Computed values

At the r²SCAN level, an O atom (bonded to 4 In; 3.35 Å from the defect) at an O vacancy holding one H (charge -1; as H on metal; the missing O was bonded to 2 In and 1 Zn; nearest metals In at 2.0 Å, In at 2.1 Å, Zn at 2.7 Å, Zn at 3.5 Å and In at 3.6 Å) in amorphous InGaZnO4 with a low mass density of 5.53 g cm⁻³ (remark: not checked against measurements; a learned potential made the glass; it may ionize in a larger cell; metals trap two of the electrons, and in HSE06 such forms are almost never as stable as charge +1; without the cell's charged background, about 0.2 eV higher per unit of positive charge; with the core hole its sign may differ) shows an initial-state O 1s binding energy relative to the average for oxygen in the defect-free film of 0.02 eV and an O 1s binding energy shift in the initial-state approximation, relative to the same atom without the defect of 0.11 eV.